Computed values

Co3MoB2 in P6/mmm, #191
functional: HSE12s
density of states within about 0.2 eV of the Fermi level: 0.289 states/eV per atom

NiIrMo in P2_1/m, #11
functional: r²SCAN
bulk modulus: 296 GPa